r2SCAN+rVV10 run on Bi2Sn2Hg [P4/mbm] finished: formation energy = 0.15 eV/atom
r2SCAN+U run on Mn3O10Se3 [C2/m] finished: normalized volume derivative of the magnetic moment, (V/M)(dM/dV) = 0.11, bulk modulus = 40.1 GPa
r²SCAN run on AlZn4Zr5 [P4/mmm] finished: elastic stiffness constant C11 = 136 GPa, elastic stiffness constant C12 = 99.2 GPa, elastic stiffness constant C13 = 106 GPa, elastic stiffness constant C33 = 128 GPa, elastic stiffness constant C44 = 76.5 GPa, elastic stiffness constant C66 = 74.1 GPa
r²SCAN run on Sr5InGa5 [P-6m2] finished: width of the energy range where the principal components of Re ε differ in sign = 0.00 eV, interband ε_2 averaged over 800–2500 nm = 30
r2SCAN+U run on W3O13P2 [P21/m] finished: density of states at the Fermi energy = 0.021 per eV per atom
HSE run on NaCo2As3O10 [P-1] finished: calculated E_g^dir = 3.51 eV
r²SCAN run on InAgIrLa2 [P21/m], 193Ir Mössbauer spectrum finished: Ir isomer shift relative to Ir metal = 1.94 mm/s
r²SCAN run on PtMo6Ge [Pm-3] finished: ⟨V_Bader⟩(Mo) = 14.7 Å^3, ⟨V_Bader⟩(Pt) = 18.8 Å^3, ⟨V_Bader⟩(Ge) = 15.4 Å^3
r²SCAN run on CoCrVSi [F-43m] finished: magnetization M = 0.00 μB per atom
r²SCAN run on Li2OHAt [Pnma] finished: ⟨V_Bader⟩(Li) = 3.7 Å^3, ⟨V_Bader⟩(O) = 22.1 Å^3, ⟨V_Bader⟩(H) = 3.2 Å^3, ⟨V_Bader⟩(At) = 67.3 Å^3
r²SCAN run on SnCu2Sr2 [Immm] finished: Drude plasma frequency = 2.72 eV, root-mean-square Fermi velocity = 5.23 ×10⁵ m/s, ρ·λ = 37.3 ×10⁻¹⁶ Ω m², minimum plasma energy ħω_p = 2.34 eV, largest intraband plasma frequency = 3.01 eV, resistivity × MFP along the best axis = 35.1 ×10⁻¹⁶ Ω m²
r2SCAN+U+rVV10 run on Fe2NaCl6 [C2] finished: m_e* (DOS) = 13 m₀, effective conduction band density of states (300 K) = 1.2e+21 cm⁻³, energy offset of the next same-spin conduction band = 0.02 eV, effective hole mass = 31 m₀, m_h* (DOS) = 15 m₀, effective density of states for holes at room temperature = 1.4e+21 cm⁻³
r2SCAN+rVV10 run on Bi2GaIn4 [Cmmm] finished: formation energy = 0.10 eV/atom
r²SCAN run on Ho2O2Se [P-3m1] finished: m_e* (DOS) = 0.99 m₀, effective conduction band density of states (300 K) = 2.5e+19 cm⁻³, energy distance from the lowest conduction band to the next = 2.31 eV, effective hole mass = 0.74 m₀, m_h* (DOS) = 2.0 m₀, effective density of states for holes at room temperature = 6.9e+19 cm⁻³
r²SCAN run on Ir2NiCr [P4/mmm] finished: formation energy = -0.12 eV/atom
r²SCAN run on Ca5Sr [Amm2] finished: magnetization M = 0.02 μB per atom